Computed values

Crystal, Symmetry, Theory, Perceptual lightness L*, Color coordinate a*, CIE 1976 b* coordinate, CIELAB chroma C*
Cu3AsO4, I-42m, r2SCAN, 48, -2, 10, 10
HfPdAg, I4mm, r2SCAN, 72, -4, 3, 5
Ca2Zn3Ge, #26, r2SCAN, 80, -2, 0.00, 2
SrIrSiN, #129, r2SCAN, 65, 5, 3, 6
MgGa3, #221, r2SCAN, 95, 1, 2, 2
Y5Cu2Au3Al15, I4mm, r2SCAN, 81, 0.00, 1, 1
NiAgZn4, #12, r2SCAN, 80, 0.00, -2, 2
Zr2AgZn2, #127, r2SCAN, 79, 0.00, 5, 5
MnP-type FeAs, Pnma, r2SCAN, 78, -1, 2, 2
Ba2ScInO6, #225, r2SCAN, 33, 58, 26, 63
Cu4InP10, #160, r2SCAN, 66, 0.00, -3, 3
LaNiSn, #189, r2SCAN, 77, 1, -3, 3
Sc4PS2, #63, r2SCAN, 71, 1, 6, 6
YMg2Al2, I4/mmm, r2SCAN, 80, 5, 3, 6
Y2TaRu5B2, #127, r2SCAN, 75, -3, -3, 4
LaIr2, Fd-3m, r2SCAN, 83, 3, 7, 8
corundum-type Tl2O3, -, r2SCAN, 53, 0.00, 0.00, 0.00
La2PtAl6, P-3m1, r2SCAN, 80, 2, 3, 3
V2CoIr, #123, r2SCAN, 85, 0.00, 1, 1
Ta5WMn4, #123, r2SCAN, 81, 0.00, 0.00, 0.00
Pt5Cu2Ga, Pbam, r2SCAN, 84, 0.00, 4, 4
CaScZn4, #47, r2SCAN, 81, 0.00, 16, 16
L12 Cu3Al, -, r2SCAN, 75, 31, -2, 31
Ni3Pd2Se8, #12, r2SCAN, 80, -2, 1, 2
Mg6AuSn2, #71, r2SCAN, 70, -5, -13, 14
LaMgZnGe2, #119, r2SCAN, 79, 0.00, 5, 5
CrFeRh2, #47, r2SCAN, 85, -1, 1, 2
Sr5Rh3, #193, r2SCAN, 73, 0.00, -1, 1
Pd2PtZn8, #12, r2SCAN, 82, -1, 16, 16
ScRhIrGa, #47, r2SCAN, 77, -3, 0.00, 3
ZnAl, #166, r2SCAN, 94, 0.00, -1, 1
Hf5Si3, #140, r2SCAN, 74, -1, 2, 2